Calculated properties

r2SCAN meta-GGA predicts that GaCr3S5 (P1, no. 1) has a magnetic moment of 0.33 μB per atom.